Calculated properties

- melt-quenched amorphous InGaZnO4 (quench rate 3 K/ps), Ga atom (bonded to 4 O; 3.63 Å from the defect) at interstitial H (charge +1; as a hydroxyl; nearest metals Ga at 2.5 Å, Ga at 2.5 Å, In at 2.7 Å, In at 2.7 Å and In at 3.0 Å): DFT (r2SCAN) (remark: such values missed their lab check; a learned potential made the glass) ⁷¹Ga C_Q 15.2 MHz, EFG asymmetry parameter η 0.66